When monoclinic Ge1 H1 O3 P1 (space group Pc) is calculated with r²SCAN, the calculated least direct gap is 5.20 eV.